Calculated properties

NaMgSb (space group P4/nmm) by r2SCAN+rVV10 and r2SCAN => ν of the strongest IR band 204 1/cm, highest infrared intensity among the vibrational modes 351 km/mol, IR intensity summed over all modes 658 km/mol, highest polar LO phonon frequency 288 1/cm
Rb2PdF6 (space group No. 225) by r2SCAN meta-GGA => ν of the strongest IR band 596 1/cm, highest infrared intensity among the vibrational modes 788 km/mol, IR intensity summed over all modes 1027 km/mol, highest polar LO phonon frequency 628 1/cm
Zn4TeSe3 (space group No. 215) by r2SCAN+rVV10 and r2SCAN => ν of the strongest IR band 201 1/cm, highest infrared intensity among the vibrational modes 1065 km/mol, IR intensity summed over all modes 1325 km/mol, highest polar LO phonon frequency 240 1/cm
MgHgSe2 (space group No. 31) by r2SCAN+rVV10 and r2SCAN => ν of the strongest IR band 273 1/cm, highest infrared intensity among the vibrational modes 236 km/mol, IR intensity summed over all modes 948 km/mol, highest polar LO phonon frequency 309 1/cm
BaTi4O9 (space group No. 59) by r2SCAN meta-GGA => ν of the strongest IR band 442 1/cm, highest infrared intensity among the vibrational modes 4806 km/mol, IR intensity summed over all modes 26042 km/mol, highest polar LO phonon frequency 948 1/cm
La2CoFeO6 (space group No. 148) by r2SCAN+U and HSE06 => ν of the strongest IR band 404 1/cm, highest infrared intensity among the vibrational modes 2238 km/mol, IR intensity summed over all modes 10237 km/mol, highest polar LO phonon frequency 689 1/cm
RbPd2F5 (space group Imma) by r2SCAN and HSE06 => ν of the strongest IR band 508 1/cm, highest infrared intensity among the vibrational modes 486 km/mol, IR intensity summed over all modes 1551 km/mol, highest polar LO phonon frequency 574 1/cm
MgHgCd2Se4 (space group No. 121) by r2SCAN+rVV10 and r2SCAN => ν of the strongest IR band 278 1/cm, highest infrared intensity among the vibrational modes 464 km/mol, IR intensity summed over all modes 1560 km/mol, highest polar LO phonon frequency 302 1/cm
RbNd2CuS4 (space group No. 63) by r2SCAN meta-GGA => ν of the strongest IR band 178 1/cm, highest infrared intensity among the vibrational modes 1120 km/mol, IR intensity summed over all modes 3245 km/mol, highest polar LO phonon frequency 327 1/cm
Sr2CuF6 (space group Cmce) by r2SCAN and HSE06 => ν of the strongest IR band 311 1/cm, highest infrared intensity among the vibrational modes 318 km/mol, IR intensity summed over all modes 1822 km/mol, highest polar LO phonon frequency 558 1/cm
KFeH4P4O14 (space group P-1) by r2SCAN+U+rVV10 and HSE06 => ν of the strongest IR band 2672 1/cm, highest infrared intensity among the vibrational modes 8514 km/mol, IR intensity summed over all modes 32544 km/mol, highest polar LO phonon frequency 3017 1/cm
CsAgNpS3 (space group No. 63) by r2SCAN+rVV10 and HSE06 => ν of the strongest IR band 192 1/cm, highest infrared intensity among the vibrational modes 784 km/mol, IR intensity summed over all modes 1734 km/mol, highest polar LO phonon frequency 298 1/cm
Ag3FeV2O8 (space group No. 15) by r2SCAN+U and HSE06 => ν of the strongest IR band 780 1/cm, highest infrared intensity among the vibrational modes 2875 km/mol, IR intensity summed over all modes 13859 km/mol, highest polar LO phonon frequency 913 1/cm
Rb2LiPO4 (space group No. 36) by r2SCAN meta-GGA => ν of the strongest IR band 1024 1/cm, highest infrared intensity among the vibrational modes 800 km/mol, IR intensity summed over all modes 3545 km/mol, highest polar LO phonon frequency 1091 1/cm
Mg4P6ON12 (space group No. 217) by r2SCAN meta-GGA => ν of the strongest IR band 1031 1/cm, highest infrared intensity among the vibrational modes 12535 km/mol, IR intensity summed over all modes 27080 km/mol, highest polar LO phonon frequency 1178 1/cm
MgZnTeSe (space group R3m) by r2SCAN+rVV10 and r2SCAN => ν of the strongest IR band 276 1/cm, highest infrared intensity among the vibrational modes 378 km/mol, IR intensity summed over all modes 877 km/mol, highest polar LO phonon frequency 305 1/cm